DFT results

With r2SCAN meta-GGA, we obtain for SnRh7 (space group Fm-3m, No. 225) a 4d orbital population per Rh atom (occupied states) of 8.2, an occupied Rh 4d band centre relative to E_F of -2.84 eV, a 5s orbital population per Sn atom (occupied states) of 1.2, an occupied Sn 5s band centre relative to E_F of -8.91 eV, a 5p orbital population per Sn atom (occupied states) of 2.6 and an occupied Sn 5p band centre relative to E_F of -4.61 eV. With r2SCAN+U, we obtain for MnP2O8 (space group C2/c, No. 15) a 3d orbital population per Mn atom (occupied states) of 4.7, an occupied Mn 3d band centre relative to the VBM of -4.31 eV, a 3p orbital population per P atom (occupied states) of 1.0, an occupied P 3p band centre relative to the VBM of -5.22 eV, a 2p orbital population per O atom (occupied states) of 4.8 and an occupied O 2p band centre relative to the VBM of -3.10 eV.